First-principles data

r2SCAN+rVV10 predicts that the reaction [C8H20NSi]* + HfCl4 → Cl* + [C8H20NSi]HfCl3* at a full inhibitor layer of butyl(dimethylamino)dimethylsilane (bound by SiMe2(nBu)(NMe2) → SiC8H20N* + ½ H2; 1.3 per nm²) on bare Cu(111) slab (surface cell area 1.48 nm²) has an atoms-in-molecules (AIM) charge of the reacting Cu atom at the transition state of 0.13 e, an atoms-in-molecules (AIM) charge of the reacting N atom at the transition state of -1.44 e, an atoms-in-molecules (AIM) charge of the reacting Hf atom at the transition state of 2.40 e and an atoms-in-molecules (AIM) charge of the reacting Cl atom at the transition state of -0.67 e.